DFT results

formula & symmetry & theory & remark & result & observed \\
\hline
CsPbBrCl2 & P4/mmm & DFT (PBEsol) & doubtful & direction-averaged optical dielectric constant 3.920; directionally averaged long-wavelength refractive index 1.980 & - \\
CsKCd₂Cl₆ & Fm-3m, No. 225 & DFT (PBEsol) & - & direction-averaged optical dielectric constant 3.439; directionally averaged long-wavelength refractive index 1.855; double refraction (ne − no) 0.000 & - \\
ZnSiN₂ & P2₁/c, No. 14 & r2SCAN meta-GGA & - & direction-averaged optical dielectric constant 4.612; directionally averaged long-wavelength refractive index 2.147 & ZnSiN2 (Pna21): refractive index = 2.179 (film, at 676.4 nm, in the basal plane, TE min guided mode, assumed to be n_x) \\
AlBP₂ & Cm, No. 8 & r²SCAN+D4 & - & direction-averaged optical dielectric constant 8.952 & - \\